First-principles data

Ag3Pd (I4/mmm) by EAM (force field) → cell volume per atom 16 Å³ per atom
L10 CuNi (110) surface (P4/mmm), 14.0 Å thick layer by DFT-PBEsol → average distance from each atom to its closest neighbor 2.447 Å, distance between the top and bottom atomic planes of the slab 12.24 Å, shortest interatomic distance d_min 2.408 Å
CdMgSc6C2 (Fm-3m), substitutional tin impurity at the magnesium site, substituted fraction x = 1/4 by DFT-PBEsol (remark: doubtful) → D(E) averaged from about 0.4 eV below to about 0.4 eV above EF 0.839 states/eV per atom
ordered Ga0.5Al0.5N (100) surface (Pmn21), 7.9 Å thick layer by DFT-PBE → average distance from each atom to its closest neighbor 1.868 Å, distance between the top and bottom atomic planes of the slab 6.446 Å, shortest interatomic distance d_min 1.795 Å
Ni5PtFeMn (Pmm2), substitutional gold impurity at the platinum site (next to 4 Mn, 6 Ni and 2 Pt), substituted fraction x = 1/4 by DFT-PBE → D(E) averaged from about 0.4 eV below to about 0.4 eV above EF 0.768 states/eV per atom, spin polarisation near the Fermi level -32.40 %, net spin magnetisation per cell 39.69 μB, largest single-site spin moment (m_max) 3.415 μB
AlBN2 (R3m), (11-20) surface, 8.5 Å film by PBE+D3 → EA 2.6 eV
HfO2 (hafnium(IV) oxide) (P42/nmc) by DFT-PBEsol → average ε∞ 5.134, long-wavelength refractive index n∞ averaged over polarisation directions 2.266, optical birefringence (extraordinary minus ordinary) -0.105 [measured: HfO2 (phase not stated): electronic permittivity 4 (from refractive index squared), refractive index 1.95 (infrared)]
Nb3CN2 (Amm2) by DFT-r2SCAN → heat of formation -1.0 eV/atom
ordered Ga0.25Al0.75N (P3m1), substitutional carbon impurity at the nitrogen site (site 1 of 4), substituted fraction x = 1/16 by DFT (LDA) (remark: doubtful) → net spin magnetisation per cell 0.375 μB, largest single-site spin moment (m_max) 0.141 μB
InSb3Se2Te4 (Pm), sheet, 2 layers thick by r2SCAN+D4 (remark: doubtful: the gap is so narrow that the bands may be crossed or inverted) → calculated minimum direct band gap 0.519 eV
Ga3Os (001) surface (P42/mnm), 10.1 Å thick layer by DFT-r2SCAN (remark: doubtful: it includes the strain energy of another functional's geometry) → surface energy per unit area 2.1 J m-2
HfTiO4 (P-421m), (100) surface, 4.8 Å film by DFT-PBEsol → calculated band gap Eg 3.5 eV [measured: HfTiO4 (orthorhombic, Pbcn): optical gap 3.42 eV (film, annealed, indirect allowed transition, XPS Hf:Ti 0.38:0.62, optical absorption)]